Computed values

Formula  Symmetry  Functional  Result
ZrSnS3Se  P3m1  PBE+D3(BJ)  formation energy -1.03 eV/atom
Si2GeO6  C222  HSE06@PBE  computed band gap 6.66 eV